Crystal & Space group & System & measured & Method & Remark & Result \\
\hline
perovskite cell of 4 SrTiO$_{3}$ units with co-substitution of 1 Sr by La and 1 Ti by Al & - & (001) thin film with -3% in-plane biaxial strain, most stable arrangement tested, P2 phase, a ≤ b in pseudocubic notation & - & r2SCAN+rVV10 & not checked against measurements; for one orientation of the dopants; omits the quantum motion that keeps real SrTiO3 non-polar; includes local shifts around the defects & average a-axis polar displacement of titanium atoms 0.000 angstrom; average polar displacement of Ti along b 0.000 angstrom; average polar displacement of Ti along c 0.014 angstrom; polarization estimated from nominal ionic charges 0.5 μC cm⁻² \\
an extra Rh atom in amorphous Cu50Ta50 & - & relaxed from the largest voids, mean over sites & - & r2SCAN & this method missed its lab check; a learned potential made the glass; single hops understate the barrier to diffusion & minimum migration energy for one hop 1.24 eV \\
ZrO$_{2}$ (polar orthorhombic Pca2₁) doped with Mg on 6.25% of the cation sublattice and charge-balanced by vacancies on 3.12% of O sites & - & relaxed lattice parameters and positions (zero stress), one Zr$_{30}$Mg$_{2}$O$_{62}$ SQS, no configurational averaging & - & r2SCAN+rVV10 & - & unit-cell volume per cation site 33.82 Å^3; mean polar displacement of the anions from their fluorite sites 0.234 angstrom \\
fluorine-on-oxygen substitutional defect in amorphous indium-gallium-zinc oxide (In:Ga:Zn molar ratio of 2:1:1) & - & O site originally coordinated by two Ga at 1.86 and 1.90 Å and one In at 2.05 Å & - & HISS & a learned potential made the glass; not checked against measurements; one site in one model; includes a lasting rearrangement of the glass & (+/-) transition level below the conduction band 0.14 eV \\
surface reaction RuCl4(ads) + SiH3(ads) → RuCl3(ads) + SiH3Cl(ads) on Ru(0001) & - & - & - & RPBE//rev-vdW-DF2 & only an estimate, as no saddle converged; a reactant or product has no intact minimum; further bonds break past the saddle & activation barrier from reactants adsorbed at infinite separation 1.09 eV \\
dissociative electron ionisation of an isolated SnS$_{2}$ molecule giving neutral SnS, S⁺ and 2 outgoing electrons & - & - & - & CCSD(T)//ωB97X-D3(BJ) & not checked against measurements & thermodynamic energy threshold E$_{thr}$ at 0 K 12.53 eV \\
the gas-phase ligand exchange InCl3 + BH3 → InHCl2 + BH2Cl & - & - & - & r2SCAN-D4//ωB97X-D3(BJ) & not checked against measurements & enthalpy change of the reaction at 298 K -14.8 kJ mol⁻¹ \\
single Ti atom adsorbed on monolayer 1T-HfS$_{2}$ & - & non-reacted adsorption configuration & - & rev-vdW-DF2 & the same calculation in r2SCAN+rVV10 missed its lab check & energy required to remove the adatom from the surface to vacuum as a free atom 4.69 eV \\
isolated neutral O–Rh diatomic system & - & lowest electronic state found, unrestricted calculation & - & scalar-relativistic r2SCAN & - & ⟨S²⟩(R = 1 Å) 0.75; ⟨S²⟩(R = 1.1 Å) 3.75; ⟨S²⟩(R = 1.2 Å) 3.75; ⟨S²⟩(R = 1.3 Å) 3.75; ⟨S²⟩(R = 1.4 Å) 3.75; ⟨S²⟩(R = 1.5 Å) 3.76 \\
the gas-phase dissociative electron attachment e⁻ + AsS2 → AsS + S⁻ & - & - & - & B2GP-PLYP-D3(BJ)//ωB97X-D3(BJ) & not checked against measurements & thermodynamic energy threshold E$_{thr}$ at 0 K 0.59 eV \\
Si on Hf's site in a stack of monoclinic HfO2(010) between Pt(111) electrodes & - & 3.2 Å from the electrode's outer plane at interface 1, in the monoclinic HfO2, at a site bonded to 7 O, 9.4×10¹³ per cm² & - & PBEsol & one site in one model; the defect moves or rebonds away from this site; only its sign was checked against measurements & change in the barrier to electrons at the gate electrode (positive when the effective work function goes up) -0.12 eV \\
monoclinic hafnium(IV) oxide & P2$_{1}$/c, no. 14 & hydrogen at an interstitial site complexed with a nitrogen atom occupying an oxygen lattice site, charge +1, spin 1/2, on the O site with 3 Hf at a mean 2.08 Å, about C1 symmetry, nucleus: Hf with 6 O at 2.03 to 2.21 Å and 1 N at 2.50 Å, 2.5 Å from the atom with the most spin & - & DD-PBE0 on HSE06 geometries & this charge is never the stable one & atomic spin population (Voronoi partitioning) 0.022 electrons \\
gas-phase reaction GeMe(OMe)3 → GeMe(OMe)2 + OMe & - & - & - & PBE0-D3(BJ) & not checked against measurements & ΔH$_{diss}$(298 K) of the bond 361.9 kJ mol⁻¹; reaction entropy at 298 K and 1 bar 179 J/(mol K) \\
the gas-phase dissociative electron attachment e⁻ + GaEtCl → GaCl + C2H5⁻ & - & - & - & r2SCAN-D4//ωB97X-D3(BJ) & not checked against measurements & thermodynamic energy threshold E$_{thr}$ at 0 K 1.13 eV \\
fluorine-on-oxygen substitutional defect in amorphous indium-gallium-zinc oxide (In:Ga:Zn molar ratio of 2:1:3) & - & O site, d(O–Zn) = 1.98, 2.02 Å and d(O–In) = 2.07, 2.23 Å in the defect-free cell, E$_{F}$ = E$_{CBM}$, chemical potentials from ½F$_{2}$ and ½O$_{2}$ & - & r2SCAN & a learned potential made the glass; not checked against measurements; one site in one model; in a larger cell the conduction band may take its electrons; includes a lasting rearrangement of the glass & defect formation energy, q = -1 1.98 eV \\
electron-induced dipolar dissociation of gaseous AsCl$_{2}$(SH) into AsCl$_{2}$⁺ and SH⁻ & - & - & - & CCSD(T)//ωB97X-D3(BJ) & not checked against measurements & thermodynamic energy threshold E$_{thr}$ at 0 K 8.83 eV \\
sinoite (disilicon dinitride oxide) & - & nitrogen vacancy, spin-polarized, total moment 0 μB at charge state -1 and 1 μB at charge state -2 & - & DD-r2SCAN & such values missed their lab check & Franck–Condon shift d$_{FC}$ in charge state -1, from the geometry of charge state -2 1.01 eV; Huang-Rhys parameter for charge state -1, from the relaxed geometry of charge state -2 16; effective phonon energy ħΩ in charge state -1, along the -1/-2 configuration coordinate 54 meV; Franck–Condon shift d$_{FC}$ in charge state -2, from the geometry of charge state -1 0.96 eV; Huang-Rhys parameter for charge state -2, from the relaxed geometry of charge state -1 15; effective phonon energy ħΩ in charge state -2, along the -1/-2 configuration coordinate 53 meV \\
cubic yttrium sesquioxide & - & boron at an interstitial site, most stable configuration on the diffusion path & - & r2SCAN & a rival form or path lies close; not checked against measurements & algebraically smallest eigenvalue of P$_{ij}$, the elastic dipole tensor, in the +3 charge state with E$_{F}$ at the valence-band edge (positive if the crystal expands) 7.8 eV; second-largest principal value of the elastic dipole tensor P$_{ij}$ at q = +3 with the Fermi level at the valence band edge (positive sign for expansion) 11.4 eV; most positive principal value of the elastic dipole tensor for charge state +3, Fermi level pinned at the VBM (positive for an expansive defect) 14.1 eV \\
clean AlAs(110) & - & reaction Te (adatom) + As (top layer) → Te (top layer) + As (adatom) (an adatom's exchange into the top layer), 1.36 nm² cell & - & transition-state theory on RPBE//r2SCAN+rVV10 & not checked against measurements; a spin crossing wasn't calculated; its electronic state is in doubt & log10 of the rate coefficient for crossing the barrier, in s⁻¹, at 400 °C 4.2; log10 of the rate coefficient for crossing the barrier, in s⁻¹, at 550 °C 5.8; log10 of the rate coefficient for crossing the barrier, in s⁻¹, at 700 °C 6.9 \\
In-Ga-Zn oxide (amorphous, 4:2:3 metal atomic ratio) & - & O atom (bonded to 2 In and 1 Ga; 2.88 Å from the defect) at an O vacancy holding one H (charge -1; as H on metal; the missing O was bonded to 3 In; nearest metals In at 1.4 Å, In at 2.1 Å, In at 2.3 Å, Zn at 2.9 Å and Zn at 3.3 Å) & - & HSE06 on r2SCAN geometries & such values missed their lab check; a learned potential made the glass; it may ionize in a larger cell; metals trap two of the electrons, and in HSE06 such forms are almost never as stable as charge +1 & electric quadrupole coupling constant C_Q of the O-17 nucleus 3.44 MHz \\
SiO$_{2}$ on (110)-oriented Si & - & Si dangling bond (backed by three Si, a centre of the Pb family) near the interface, 1.0 Å deep in Si, measured from interface 1 & - & r2SCAN & one site in one model; shallow levels aren't counted & equilibrium charge state at E$_{F}$ = E$_{VBM}$ of Si 0.00 e; equilibrium defect charge for the Fermi level at E$_{C}$ of Si -1 e \\
the reaction CH3CHCHC* → CH3CCHC* + H* on Al/Ir-terminated IrAl(110) & - & - & - & RPBE//rev-vdW-DF2 & - & E$_{TS}$ − E$_{IS}$, with the adsorbed reactant as initial state 0.98 eV \\
SiO$_{2}$/4H-SiC (polar faces) & - & C atom (bonded to 1 H at 1.08 Å and 3 Si at 1.86 to 1.88 Å; bonded to the added H; 3.9 Å into the 4H-SiC from the interface at the Si face (0001) of 4H-SiC) (the higher in binding energy of 2 such) at a Si vacancy with added 4 H (charge 0; 3.2 Å into the 4H-SiC from the interface at the Si face (0001) of 4H-SiC) in a stack & - & PBEsol ΔSCF on HSE06 geometries & atoms' shifts narrowly missed their lab check; one small model of the interface & C 1s CLS vs. the mean BE inside defect-free 4H-SiC 0.04 eV; initial-state term of the C 1s XPS chemical shift, measured from the mean peak position within the 4H-SiC of the defect-free model -0.21 eV; C 1s final-state shift with respect to the mean line in the interior of pristine 4H-SiC 0.25 eV \\
Lu-doped wurtzite Al$_{0.83}$Sc$_{0.17}$N with Lu on 4.17% of cation sites & - & relaxed lattice parameters and positions (zero stress), one Al$_{38}$Sc$_{8}$Lu$_{2}$N$_{48}$ SQS, no configurational averaging & - & r2SCAN+rVV10 & - & mean basal-plane Born effective charge of N (⊥ c) -2.67 e; mean BEC of N along c -2.82 e \\
gas-phase reaction W2Cl10 → 2 WCl5 & - & - & - & rev-vdW-DF2//PBE0-D3(BJ) & not checked against measurements; spin-orbit coupling is treated only roughly; a ground state's spin is unsure & dissociation enthalpy ΔH$_{diss}$ at 298 K 59.0 kJ mol⁻¹ \\
CsCl-type LaAg & Pm$\bar{3}$m, no. 221 & - & a = 3.78 Å (CsCl type, 298 K) & r2SCAN & the lattice has imaginary phonons at 295 K in one or more functionals & lattice parameter a 3.817 angstrom \\
rutile (titanium(IV) oxide) & - & manganese atom occupying a titanium lattice site & - & r2SCAN & this charge state isn't settled & nearest-neighbour distance d$_{NN}$ of Mn (neighbour: O), charge +3 1.70 angstrom; displacement of Mn from the lattice site in charge state +3 0.22 angstrom; nearest-neighbour distance d$_{NN}$ of Mn (neighbour: O), charge -1 1.94 angstrom; displacement of Mn from the lattice site in charge state -1 0.00 angstrom; nearest-neighbour distance d$_{NN}$ of Mn (neighbour: O), charge -2 2.03 angstrom; displacement of Mn from the lattice site in charge state -2 0.00 angstrom \\
β-Si$_{3}$N$_{4}$(0001) slab carrying 6.0 OH and 6.0 NH surface groups per nm² & - & reaction N-H* + HfI4 → N-HfI3* + HI, simulation cell cross-section 1.50 nm² & - & HSE06-D3(BJ)//r2SCAN+rVV10 & not checked against measurements; other bonds change too; the slab has a lower form & reaction energy to the adsorbed products, relative to the separated reactants -0.42 eV; net reaction energy with reactants and products at infinite separation 0.05 eV; by-product desorption energy 0.47 eV \\
amorphous InGaZnO$_{4}$ (a-InGaZnO$_{4}$) & - & Ga atom (neighbours O at 1.89, 1.90, 1.93 and 1.94 Å; H at 1.76 Å; nearest metal Zn at 2.81 Å; 1.76 Å from the defect) at interstitial H (charge -1; as H on metal; nearest metals Ga at 1.8 Å, In at 2.0 Å, Ga at 2.9 Å, In at 2.9 Å and In at 3.0 Å) & - & HSE06 ΔSCF on r2SCAN geometries & not checked against measurements; a learned potential made the glass; usually not the lowest form at this charge; without the cell's charged background, about 0.2 eV higher per unit of positive charge & ΔE$_{B}$(Ga 2p) with respect to the pristine-film Ga average -0.02 eV \\
iridium & Fm$\bar{3}$m, no. 225 & boron atoms inserted at random interstitial positions, 2.9 for every 100 atomic sites of the perfect crystal & - & PBEsol & - & mass per unit volume 22.3 g/cm^3; ΔV/V$_{0}$ vs. the defect-free crystal with equal site count (uncertainty ≥ 0.5 percentage points) 1.8 % \\
surface of dried amorphous SiO$_{2}$, with exposed Si atoms under strain and 1.4 free OH per square nanometre & - & surface Si atom (bonded to 4 O, and to O of the adsorbate; 1.5 Å below the adsorbate-free surface's top heavy atom) beside intact adsorbed acetone, adsorbed at an areal density of 0.69/nm² & - & r2SCAN ΔSCF on r2SCAN+rVV10 geometries & its lab check passed, but had no case like this; one small patch, and a learned potential made the glass; the surface is metastable, as it has a lower form; at best metastable, as a reacted form is lower & Si 2p3/2 core-electron binding energy (CEBE) from the adsorbate-free substrate's vacuum level on a scale anchored to one measured line 109.49 eV; silicon 2p3/2 core-electron binding energy shift (ΔCEBE) from the same level in the substrate 0.68 eV; Si 2p3/2 CLS in the initial-state approximation, relative to the substrate peak 0.91 eV; Si 2p3/2 final-state shift vs. the substrate line -0.23 eV \\
bare NiAl(110) & - & C atom (bonded to 3 H and N; one of 2 alike) of intact adsorbed SiH3(NMe2), coverage 1.08 per nm² & - & PBEsol ΔSCF on r2SCAN+rVV10 geometries & its lab check passed, but had no case like this & binding energy E$_{b}$ of the carbon 1s level with respect to the Fermi energy after calibration to one experimental line 285.86 eV \\